Crystal; Symmetry; System; Functional; Result
tetragonal SnSiSe4; I-4; -; r2SCAN; me* 0.81 mₑ
orthorhombic AlRu2Sc2; Immm; ε_biax = +0.8% in the (001) plane; PET-OMat-S (machine-learned potential); "energy difference ΔE with respect to the unstrained lattice 1.794 meV atom⁻¹; mean in-plane stress (negative in compression) 1.990 GPa"